DFT results

- the reaction HCOOH* → HCO* + OH* on Mo(321): harmonic transition-state theory on r2SCAN+rVV10//rev-vdW-DF2 (remark: the same calculation in rev-vdW-DF2 missed its lab check on barriers) log10 of the forward rate coefficient in s⁻¹ at 200 °C 10.7, log10 of the forward rate coefficient in s⁻¹ at 300 °C 11.0, log10 of the forward rate coefficient in s⁻¹ at 400 °C 11.3, 300 °C reverse rate constant per site at unit coverages, log10(k/s⁻¹) -7.0, log10 of the reaction probability per incident gas molecule at 300 °C 0.0